formula & space group & system & functional & result & experiment \\
\hline
D019 Mn3Ge & - & +0.8% biaxial strain in the (0001) plane & r²SCAN & lattice parameter a 5.497 angstrom; unit-cell edge length c 4.373 angstrom; mass density 6.891 g/cm³; ⟨dNN⟩ 2.690 angstrom; minimum first-shell coordination distance d_min of Mn 2.690 angstrom; d_max from Mn to its first coordination shell 2.783 angstrom & unstrained Mn3Ge (D0_19, P63/mmc): a = 5.347 Å (composition Mn3.4Ge) \\
Br2 I2 In2 Sn1 & C2/m, monoclinic & - & PBEsol & lattice parameter a 15.48 angstrom; lattice constant b 4.330 angstrom; unit-cell edge length c 8.111 angstrom; mass density 5.047 g/cm³; ⟨dNN⟩ 3.099 angstrom; conventional unit-cell parameter β 112.7 ° & - \\
RbHS (rubidium hydrosulfide) & Cmcm, orthorhombic & +2% biaxial strain in the (001) plane & r²SCAN & lattice parameter a 5.062 angstrom; lattice constant b 7.350 angstrom; unit-cell edge length c 8.599 angstrom; mass density 2.461 g/cm³; ⟨dNN⟩ 2.010 angstrom; minimum first-shell coordination distance d_min of S 1.347 angstrom & - \\
ordered Sc0.5In0.5ZrN2 & Cmmm, orthorhombic & - & r²SCAN & lattice parameter a 6.451 angstrom; lattice constant b 9.235 angstrom; unit-cell edge length c 3.239 angstrom; mass density 6.853 g/cm³; ⟨dNN⟩ 2.279 angstrom & - \\
Al6 As4 Ga1 P3 & C2/m, monoclinic & - & PBEsol & lattice parameter a 12.15 angstrom; lattice constant b 3.627 angstrom; unit-cell edge length c 11.00 angstrom; mass density 4.292 g/cm³; ⟨dNN⟩ 2.536 angstrom; conventional unit-cell parameter β 94.99 ° & - \\
Ba2PbSnSe3S & Pm & +1% uniaxial strain along [001] & PBEsol & lattice parameter a 7.611 angstrom; lattice constant b 4.403 angstrom; unit-cell edge length c 7.802 angstrom; mass density 5.867 g/cm³; ⟨dNN⟩ 2.981 angstrom; minimum first-shell coordination distance d_min of Se 2.860 angstrom & - \\
In4AlP3As2 & R3m & - & r²SCAN & lattice parameter a 4.170 angstrom; unit-cell edge length c 51.19 angstrom; mass density 4.712 g/cm³; ⟨dNN⟩ 2.520 angstrom & - \\
Al2 In1 N3 & P3m1, trigonal & +2% uniaxial strain along [0001] & r²SCAN & lattice parameter a 3.215 angstrom; unit-cell edge length c 8.185 angstrom; mass density 4.779 g/cm³; ⟨dNN⟩ 1.933 angstrom; minimum first-shell coordination distance d_min of N 1.872 angstrom; d_max from N to its first coordination shell 2.208 angstrom & - \\
Mo4 V1 & R-3m, rhombohedral & - & r²SCAN & lattice parameter a 4.405 angstrom; unit-cell edge length c 13.50 angstrom; mass density 9.544 g/cm³; ⟨dNN⟩ 2.684 angstrom & - \\
K1 O4 Ta1 Tl2 & Cm, monoclinic & - & HSE06 & lattice parameter a 10.64 angstrom; lattice constant b 6.489 angstrom; unit-cell edge length c 6.002 angstrom; mass density 6.483 g/cm³; ⟨dNN⟩ 2.109 angstrom; conventional unit-cell parameter β 121.1 ° & - \\
InBi (indium bismuthide) & P4/nmm, tetragonal & - & PBEsol & lattice parameter a 4.896 angstrom; unit-cell edge length c 4.871 angstrom; mass density 9.211 g/cm³; ⟨dNN⟩ 3.130 angstrom; minimum first-shell coordination distance d_min of In 3.130 angstrom; d_max from In to its first coordination shell 3.811 angstrom & a = 5.015, c = 4.78 Å \\
ordered Ga0.2Al0.8N & R3m, rhombohedral & - & r²SCAN & lattice parameter a 3.108 angstrom; unit-cell edge length c 38.07 angstrom; mass density 3.875 g/cm³; ⟨dNN⟩ 1.893 angstrom; minimum first-shell coordination distance d_min of Ga 1.925 angstrom; d_max from Ga to its first coordination shell 1.960 angstrom & - \\